* CuI2Br (space group P21/m), (110) surface, 11.2 Å film: PBEsol+D3 (remark: doubtful: it includes the strain energy of another functional's geometry) surface energy 0.3 J/m2
* tetragonal rubidium magnesium manganese fluoride Rb₂MgMnF₆ (space group P4/mmm), Zn-for-Mg substitution, 1 out of 4: DFT-PBEsol (remark: not the ground state) substitution energy 3.6 eV
* monoclinic hafnium zirconium molybdenum oxide HfZrMo₄O₁₆ (space group Pm): TM mean electron mass 0.90 m_e
* (010)-oriented monoclinic K₂HSBr surface (space group P2₁/m), film 9.6 angstroms in thickness: mBEEF (remark: doubtful: it includes the strain energy of another functional's geometry) surface energy 0.3 J/m2
* triclinic CuZn₂P₂O₈ (space group P-1): PBEsol+DMFT largest lasting moment of a d shell in the paramagnet 0.865 μB, largest instantaneous moment of a d shell 0.939 μB
* tetragonal iron aluminum silicide Fe₅Al₄Si (space group P4/mmm): SevenNet-0 (machine-learned potential) energy of formation -0.4 eV/atom
* trigonal tungsten nickel phosphide WNiP (space group P31m), S-for-P substitution (3-fold site), 1 out of 9: DFT-r2SCAN substitution energy 1.9 eV
* Fe8S4Te3Se (space group I4mm): r2SCAN-L density of states within about 0.4 eV of the Fermi level 0.749 states/eV per atom
* (100)-oriented orthorhombic intermetallic TiRh₅ surface (space group Cmmm), film 7.6 angstroms in thickness: PET-OMAD-S (machine-learned potential) surface energy 2.5 J/m2
* tetragonal intermetallic Pd₂AuSn (space group P4/mmm), Cd-for-Sn substitution, 1 out of 8: vdW-DF2 (remark: doubtful: it includes the strain energy of another functional's geometry) substitution energy -0.7 eV
* ScAs (space group P63/mmc): AM05 density of states within about 0.4 eV of the Fermi level 0.181 states/eV per atom
* (110)-oriented monoclinic lanthanum cobalt nitride La₆Co₂N surface (space group C2/m), film 14.9 angstroms in thickness: DFT-r2SCAN density of states within about 0.2 eV of the Fermi level 0.911 states/eV per atom